{"formula": "NbBrCl3", "sg": "C2/m", "xc": "r2SCAN+rVV10", "mean electron mass [electron masses]": 2.70}
{"formula": "Cs2NaLuBi2", "sg": "Ibam", "xc": "r2SCAN+rVV10", "mean electron mass [electron masses]": 0.24}
{"formula": "Na2ZrSb2Se6", "sg": "C2/m", "xc": "r2SCAN+rVV10", "mean electron mass [electron masses]": 0.98}
{"formula": "Ca4Fe9O17", "sg": "P1", "xc": "r2SCAN+U", "mean electron mass [electron masses]": 3.70}
{"formula": "Sr3SiO", "sg": "Imma", "xc": "r2SCAN+rVV10", "mean electron mass [electron masses]": 0.20}
{"formula": "K2ZrSe2S", "sg": "C2/c", "xc": "r2SCAN+rVV10", "mean electron mass [electron masses]": 1.10}
{"formula": "C16H16O6", "sg": "P-1", "xc": "r2SCAN+rVV10", "mean electron mass [electron masses]": 5.00}
{"formula": "ordered W0.5Mo0.5TeSe", "sg": "P3m1", "xc": "r2SCAN+rVV10", "mean electron mass [electron masses]": 0.63}
{"formula": "SrYAgTe3", "sg": "P21/m", "xc": "r2SCAN+rVV10", "mean electron mass [electron masses]": 0.42}
{"formula": "LiScTeSe", "sg": "P3m1", "xc": "r2SCAN+rVV10", "mean electron mass [electron masses]": 1.10}
{"formula": "Y3CuSiS7", "sg": "P63", "xc": "DFT-r2SCAN", "mean electron mass [electron masses]": 0.88}
{"formula": "KMo2S4", "sg": "P2", "xc": "DFT-r2SCAN", "mean electron mass [electron masses]": 1.30}
{"formula": "Ta2Se9", "sg": "C2/c", "xc": "r2SCAN+rVV10", "mean electron mass [electron masses]": 0.87}
{"formula": "NiGaIO6", "sg": "P-31c", "xc": "DFT-r2SCAN", "mean electron mass [electron masses]": 0.41}
{"formula": "AgCuSO4", "sg": "I-4", "xc": "DFT-r2SCAN", "mean electron mass [electron masses]": 0.56}
{"formula": "SrAgBrCl2", "sg": "P21/m", "xc": "r2SCAN+rVV10", "mean electron mass [electron masses]": 0.48}